methylated amorphous SiO₂ with 2.8 Si-CH₃/nm² and 1.4 OH/nm² (model of SiOCH), MoO2Br2 adsorbed, cell footprint 1.45 nm²
functional: transition-state theory on optB88-vdW//r2SCAN+rVV10
remark: not checked against measurements; one patch of a glass that a learned potential made; the slab may have a lower form
k_B T² d ln k_des/dT for molecular desorption at 250 °C: 0.74 eV
decadic logarithm of the molecular desorption rate constant in s⁻¹ at 150 °C: 8.6
decadic logarithm of the molecular desorption rate constant in s⁻¹ at 250 °C: 10.3
decadic logarithm of the molecular desorption rate constant in s⁻¹ at 350 °C: 11.4
decadic logarithm of the molecular desorption rate constant in s⁻¹ at 450 °C: 12.2